HSE06 run on Sn4Ge6S2Te7Se [Pm] (remark: doubtful: it includes the strain energy of another functional's geometry) finished: ΔE_mix vs. R3m Sn2Ge3SSe4 and R3m Sn2Ge3STe4 = 6.945 meV/atom